| Compound | Symmetry | Case | Method | Remark | Isotropic ⁴³Ca hyperfine coupling a [MHz] | Axial ⁴³Ca hyperfine coupling b (A∥ = a + 2b) [MHz] |
|---|---|---|---|---|---|---|
| aluminum nitride | - | defect pair of Hf at the Al position and Ca at the Al position, charge +1, spin 1/2, about C1 symmetry, nucleus: Ca with 5 N at 2.16 to 2.76 Å, part of the defect, 2.19 Å from the atom with the most spin | PBEsol on HSE06 geometries | the isotropic part lacks core polarization | 3.05 | -9.34 |
| beta-Ga2O3 | C2/m | Ca on Ga's site next to Sn on Ga's site, charge +1, spin 1/2, on the Ga site with 6 O at a mean 2.00 Å and the Ga site with 6 O at a mean 2.00 Å, about C1 symmetry, nucleus: Ca with 6 O at 2.12 to 2.32 Å, part of the defect, 2.3 Å from the atom with the most spin | PBEsol on HSE06 geometries | the isotropic part lacks core polarization | 1.93 | -0.18 |
| monoclinic HfO2 | P21/c | Ca on Hf's site next to Nb on Hf's site, charge 0, spin 1/2, about C1 symmetry, nucleus: Ca with 7 O at 2.21 to 2.40 Å, part of the defect, 2.27 Å from the atom with the most spin | PBEsol on HSE06 geometries | this charge is never the stable one; the isotropic part lacks core polarization | 0.80 | -0.41 |